Calculated properties

Q: What does DFT (PBEsol) give for rhombohedral Pr₂Pt₂Sc in R3̄, no. 148?
A: The f-electron excitation energy to the unoccupied bands in the Hubbard-I approximation is 3.4 eV.

Q: What does DFT (PBEsol) give for orthorhombic CeNiSn in Pnma, no. 62?
A: The f-electron excitation energy to the unoccupied bands in the Hubbard-I approximation is 1.5 eV.